Within DFT-LDA, trigonal HfSnPtTe6 (P3m1, No. 156) is found to have a density of states N(E) averaged over approximately E_F ± 0.2 eV of 0.366 states/eV per atom.

Within WC, Pt5CuP (P4/mmm) (+1.2% uniaxial strain along [100]) is found to have a density of states N(E) averaged over approximately E_F ± 0.2 eV of 0.795 states/eV per atom.

Within WC, Pd2Ge (P63/mmc) is found to have a density of states N(E) averaged over approximately E_F ± 0.2 eV of 0.543 states/eV per atom.

tetragonal MoCo3Si2 (P4/mmm, No. 123) was studied in PBEsol+SOC, where its density of states N(E) averaged over approximately E_F ± 0.2 eV equals 0.751 states/eV per atom, its maximum local spin moment equals 0.527 μB and its largest absolute orbital contribution to an atom's magnetic moment equals 0.013 μB.